Computed values

At the RPBE on rescaled r2SCAN geometries level, I bound to a monovacancy in rhodium in Fm$\bar{3}$m, cubic (I adjacent to 12 Rh) (remark: not checked against measurements; the small cell strains the interstitial, raising its energy) shows a binding energy of interstitial I to the vacancy (positive if they attract, without zero-point energy) of 7.04 eV and a binding energy of interstitial I to the vacancy (positive if they attract, with zero-point energy from r2SCAN) of 7.07 eV. According to r²SCAN, I at a vacancy trap on the Al sublattice of copper dialuminide in I4/mcm, tetragonal (I coordinated by 4 Cu and 11 Al) (remark: not checked against measurements; the small cell strains the interstitial, raising its energy) has a binding energy of interstitial I to the vacancy (positive if they attract, without zero-point energy) of 3.15 eV and a binding energy of interstitial I to the vacancy (positive if they attract, with zero-point energy) of 3.16 eV. At the r2SCAN+rVV10 on rescaled r2SCAN geometries level, I trapped at a vacancy in Cu in Fm-3m (I next to 12 Cu) (remark: not checked against measurements; the small cell strains the interstitial, raising its energy) shows a binding energy of interstitial I to the vacancy (positive if they attract, without zero-point energy) of 4.78 eV and a binding energy of interstitial I to the vacancy (positive if they attract, with zero-point energy from r2SCAN) of 4.77 eV.